Computed values

- rhombohedral Sc6InN7 (No. 166), -2% isotropic strain within the (0001) plane: SevenNet-0 (machine-learned potential) atomic volume 11.3 Å³ per atom
- monoclinic Al4P3As (No. 8): GFN1-xTB (tight binding) GH 35.85 GPa, VRH Young's modulus 91.78 GPa, ν (Hill average) 0.280, Vickers hardness (empirical model) 5.413 GPa, polycrystalline longitudinal sound velocity 6.629 km/s, shear sound speed (polycrystalline) 3.663 km/s
- tetragonal MgO (No. 136), with the lattice vectors of ZnO: PET-MAD-S 1.6 (machine-learned potential) GH 41.03 GPa, VRH Young's modulus 110.1 GPa, C11 135.0 GPa, C12 96.87 GPa, C13 97.91 GPa, C33 217.1 GPa; vs measured: unstrained MgO (Fm-3m): shear modulus 128 GPa (recommended reference value G0, fully dense), Young's modulus 305 GPa (ceramic)
- monoclinic HfVSe4 (No. 10): LDA (VWN) magnetic moment 0.16 μ_B/atom